Computed values

Formula; Space group; System; Theory; Remark; Formation energy [eV]
HfTi3C2; P63/mmc, no. 194; neutral Hf on the Ti site (3-fold site), 48-atom cell, chemical potentials of the pure elements; HSE; doubtful: it includes the strain energy of another functional's geometry; 0.21
SrI4; P-1, no. 2; neutral vacant Sr site, Sr-rich environment, 30 atoms per supercell; optB88-vdW; doubtful: it includes the strain energy of another functional's geometry; 6.67